Q: What does r2SCAN+rVV10, for its lowest face give for Y2Zn3 (Cmcm)?
A: The γs is 1.06 J m⁻² and the work function is 3.01 eV.

Q: What does r2SCAN, for its lowest face give for ScPdIn2 (I4/mmm)?
A: The γs is 0.93 J m⁻² and the work function is 3.94 eV.

Task: estimate the r2SCAN, for its lowest face result for Nb4NiBi2 (I4/mcm).
Answer: γs 0.81 J m⁻² and work function 4.50 eV

Task: estimate the r2SCAN, for its lowest face result for CaNbN2 (R-3m).
Answer: γs 0.88 J m⁻² and work function 2.13 eV

Task: estimate the r2SCAN+rVV10, for its lowest face result for chalcopyrite silver gallium ditelluride.
Answer: γs 0.40 J m⁻² and surface IP 5.39 eV

Task: estimate the r2SCAN+rVV10, for its lowest face result for ScHfSb (P4/nmm).
Answer: γs 0.99 J m⁻² and work function 2.90 eV

Q: What does r2SCAN, for its lowest face give for TaZn2Ga (P4/mmm)?
A: The γs is 1.65 J m⁻² and the work function is 4.71 eV.

Task: estimate the r2SCAN+rVV10, for its lowest face result for DyRhBi (P-62m).
Answer: γs 1.08 J m⁻² and work function 3.83 eV

Task: estimate the r2SCAN+rVV10, for its lowest face result for In2GeSe (I-42d).
Answer: γs 0.59 J m⁻² and surface IP 4.98 eV

Task: estimate the r2SCAN, for its lowest face result for Ba4Pd3Cu (Pmm2).
Answer: γs 0.30 J m⁻² and work function 2.00 eV

Q: What does r2SCAN, for its lowest face give for Rh2IrTe6 (C2/m)?
A: The γs is 0.51 J m⁻² and the work function is 5.10 eV.

Task: estimate the r2SCAN, for its lowest face result for FeSn4 (P4/mmm).
Answer: γs 0.55 J m⁻² and work function 4.38 eV

Q: What does r2SCAN, for its lowest face give for Ni7B3 (P63mc)?
A: The γs is 2.38 J m⁻² and the work function is 5.09 eV.

Task: estimate the PBEsol, for its lowest face result for dihafnium sulfide (Hf2S) (P6_3/mmc).
Answer: γs 1.62 J m⁻² and work function 4.93 eV

Task: estimate the r2SCAN, for its lowest face result for Zr2MnFe3 (R-3m).
Answer: γs 2.26 J m⁻² and work function 3.85 eV

Task: estimate the r2SCAN+U, for its lowest face result for NiV2O6 (P-1).
Answer: γs 0.52 J m⁻² and surface IP 7.80 eV

Q: What does PBEsol, for its lowest face give for Y4N3 (R-3m)?
A: The γs is 1.13 J m⁻² and the work function is 2.41 eV.

Q: What does r2SCAN, for its lowest face give for Ti3VC4 (Cmmm)?
A: The γs is 1.56 J m⁻² and the work function is 4.15 eV.

Q: What does r2SCAN+rVV10, for its lowest face give for PbCrO(BO3) (Pnma)?
A: The γs is 1.01 J m⁻² and the surface IP is 4.14 eV.